Simulation summary

We ran RPBE on r2SCAN geometries on the recoil ejection of Br from the surface of initially bare amorphous InGaZnO4 surface modified by 3.4 added HBr per nm² (kick along the outward normal to the Br atom, which has 1 Br-In bond to the surface and is outermost, 1.16 nm² cell at 0 K) (remark: not checked against measurements; a learned potential made the glass) and found that its energy required to fully detach neutral Br without re-optimisation of any atomic positions is 3.18 eV.